Computed values

1. GeSi3C3Sn (Pm), -1.6% biaxial strain in the (010) plane: PET-OMat-S (machine-learned potential) volume 13.9 Å³/atom
2. ordered In0.75Ga0.25Se (P3m1, trigonal), +1% biaxial strain parallel to (0001), zero out-of-plane strain: rev-vdW-DF2 mean distance to the nearest neighbour 2.637 Å, shortest distance from In to its first shell of neighbours 2.643 Å, longest distance from In to its first shell of neighbours 2.807 Å
3. AlAgCu2 (P2/m, monoclinic): GGA-PBE mean distance from the Al site to its 12 nearest neighbours 2.728 Å
4. molybdenum disulfide (MoS2), 2D form, uniaxial ΔL/L_0 = -0.8% along the in-plane direction orthogonal to a shortest lattice vector: SevenNet-l3i5 (machine-learned potential) energy relative to the unstrained cell 0.540 meV/atom, uniaxial stress, positive in tension -0.741 N/m
5. Al2GeSiO7 (Cm, monoclinic), biaxially strained by -0.5% in the (001) plane: r2SCAN meta-GGA electron effective mass 0.46 m_e
6. CuPt-type In0.5Ga0.5P, at a pressure of 3 GPa: HSE06@PBE theoretical band gap 1.69 eV [observed: In0.5Ga0.5P (CuPt-ordered, R3m) at ambient pressure: band gap 1.85 eV (298 K, ordered alloy, smallest gap observed)]
7. TaNb5AsP5 (Cm, monoclinic), biaxially strained by +0.75% in the (010) plane: AM05 theoretical band gap 0.00 eV
8. GaY3N4 (P-43m, cubic): GGA-PBE electron effective mass 0.26 m_e
9. AuIn3 (I4/mmm, tetragonal): r2SCAN meta-GGA density of states within about 0.2 eV of the Fermi level 0.440 states/eV per atom, mean Fermi velocity 12.99 10⁵ m/s
10. AlZr2NbO8 (I-4, tetragonal), -3% strain along [001], no Poisson relaxation: GGA-PBEsol electron effective mass 1.26 m_e
11. Ti2VCu3 (P3m1), at 15 GPa: GGA-PBEsol density of states within about 0.2 eV of the Fermi level 0.827 states/eV per atom
12. LuY2Fe3Ge6 (Cmmm, orthorhombic): GGA-PBE volume 17.2 Å³/atom
13. CsCl-type AlPd, uniaxially strained by +1.6% along [110]: revPBE theoretical band gap 0.00 eV
14. Y2CO (R-3m, rhombohedral): MACE-MPA-0 (machine-learned potential) volume 15.6 Å³/atom
15. arsenic triiodide (AsI3) (R-3, rhombohedral), at a pressure of 2 GPa: rev-vdW-DF2 electron effective mass 0.35 m_e
16. TiGeSi2O8 (P3m1, trigonal): GGA-PBEsol theoretical band gap 4.43 eV